Computed values

Compound; Symmetry; Method; Formation energy [eV per atom]
rhombohedral LiRb2As7; R3, No. 146; HSEsol; -0.34
triclinic CuBr2Cl4; P-1, No. 2; PBE; -0.26
orthorhombic PtNaKAs2; Cmcm, No. 63; r2SCAN; -0.61
AgVF7; Imma; r²SCAN+U; -2.29
tetragonal La2O2Te (lanthanum oxytelluride); I4/mmm, No. 139; r²SCAN+rVV10; -3.34
rhombohedral CoFe3Lu2; R-3m, No. 166; r2SCAN; -0.16
tetragonal NiNaK2F6; I4/mmm, No. 139; r²SCAN+U; -2.67
rhombohedral Cu3Se2S6; R-3, No. 148; r²SCAN+rVV10; -0.06